DFT results

[HSE06] rutile O2Ti, Co_{Ti}: minimum Co–O interatomic distance in charge state -3 = 2.05 Å, Co dopant offset from the lattice site at q = -3 = 0.00 Å
[r²SCAN] hafnon (HfO4Si), Co_{i} (remark: this charge state isn't settled): minimum Co–O interatomic distance in charge state +2 = 1.94 Å
[r²SCAN] ferroelectric LiTaO3 (space group R3c), Co on Li's site: minimum Co–O interatomic distance in charge state +5 = 1.81 Å, Co dopant offset from the lattice site at q = +5 = 0.29 Å, minimum Co–O interatomic distance in charge state +4 = 1.78 Å, Co dopant offset from the lattice site at q = +4 = 0.29 Å, minimum Co–O interatomic distance in charge state +3 = 1.86 Å, Co dopant offset from the lattice site at q = +3 = 0.30 Å